Calculated properties

orthorhombic TiNiSi in Pnma, after r2SCAN structural relaxation, unit cell with b < a < c; r2SCAN; product ρλ of resistivity and mean free path (constant mean free path, along a) 139 ×10⁻¹⁶ Ω m²; product ρλ of resistivity and mean free path (constant mean free path, along b) 80.8 ×10⁻¹⁶ Ω m²; product ρλ of resistivity and mean free path (constant mean free path, along c) 132 ×10⁻¹⁶ Ω m²; product ρλ of resistivity and mean free path (constant mean free path, from the conductivity's mean over directions) 111 ×10⁻¹⁶ Ω m²